{"compound": "tetragonal Sr4Ag6AlGaSn8", "space_group": "I-42m", "method": "DFT-PBEsol", "remark": "doubtful: the cell and its end members may not have kept one structure", "Sr2Ag3AlSn4–Sr2Ag3GaSn4 mixing energy (P-4m2 endmembers as reference) [meV atom⁻¹]": 0.259}